crystal	space group	method	self-trapping energy of the hole polaron [eV]	ε<sub>STH</sub> − ε<sub>VBM</sub> [eV]
cubic double perovskite Ba<sub>2</sub>O<sub>6</sub>WZn	-	r2SCAN	0.47	1.59
F<sub>9</sub>NaO<sub>3</sub>Rb<sub>4</sub>TiW	Pm, monoclinic	r2SCAN	1.63	3.49
B<sub>4</sub>BaO<sub>7</sub>	Pmn2<sub>1</sub>, orthorhombic	r2SCAN	0.90	2.34
low quartz (O<sub>2</sub>Si)	-	r2SCAN	0.69	2.04